Simulation summary

Formula; Symmetry; Case; Theory; Remark; Result
Mg2GeO4; Fd-3m; Si substituting for O, 1 in 32; WC; doubtful: it includes the strain energy of another functional's geometry; substitution energy E_sub 9.35 eV
Fe₃In₄ intermetallic; C2/m; -; HSE03; -; calculated E_gap 0.00 eV